Calculated properties

We ran HISS on Zr on Hf's site next to a vacancy of O in monoclinic HfO2 (P21/c) (on the O site with 4 Hf neighbours at a mean 2.20 Å, net spin 1 μB at charge -1 and 0 μB at charge -2) (remark: the spin is unsure; this method missed its lab check) and found that its charge-state transition level (2-/-) referenced to the VBM is 6.37 eV and its charge-state transition level (2-/-) under the CBM is 0.21 eV.